First-principles data

Task: estimate the r2SCAN result for RhZn$_2$Al$_6$ (#189) (remark: doubtful).
Answer: density of states within about 0.2 eV of the Fermi level 0.326 states/eV per atom

Task: estimate the LDA result for ScZrNi$_2$ (#123) (on the lattice of ScZrRu2).
Answer: density of states within about 0.2 eV of the Fermi level 0.980 states/eV per atom and mean Fermi velocity 3.777 10⁵ m/s

Task: estimate the BLYP result for LaRuNi (#74).
Answer: density of states within about 0.2 eV of the Fermi level 0.765 states/eV per atom

Q: What does HISS+SOC give for Ti2SiGe3 (Cm)?
A: The density of states within about 0.2 eV of the Fermi level is 0.355 states/eV per atom.